Simulation summary

crystal, case, functional, remark, net W deposition per ALD cycle at 400 °C [atoms/nm²]
"thermal ALD of tungsten films on W(110) from WBr5, with HCHO as the second reactant", "doses: 10 Pa for 2 s then 100 Pa for 10 s, with 5 s purges", a mean-field microkinetic model on rev-vdW-DF2 (worse than guessing on published processes), "this model missed its lab check; saturation is unsure, as dense layers rebuild the surface; no growth of W, with solid C favoured; that may be false, as this functional puts deposition too far uphill; not yet steady", 0.043